First-principles data

Formula; Space group; System; Method; Result
Ga2AlS4; R-3m; no spin; r2SCAN+rVV10; "ρ 3.43 g/cm³; energy of cohesion 4.10 eV atom⁻¹"
Sn9Te10; P4/mmm, No. 123; -; r2SCAN+rVV10; "ρ 6.37 g/cm³; energy of cohesion 3.18 eV atom⁻¹; Fermi-level density of states 0.489 per eV per atom"
Sc6Sb2N5; P6_3/mmc, No. 194; -; r2SCAN+rVV10; "ρ 5.00 g/cm³; energy above the convex hull of competing phases 77 meV per atom; energy of cohesion 6.05 eV atom⁻¹; Fermi-level density of states 0.19 per eV per atom"
BaSi4O9; P-6c2; -; r²SCAN; "ρ 3.80 g/cm³; energy above the convex hull of competing phases 9 meV per atom; energy of cohesion 6.41 eV atom⁻¹"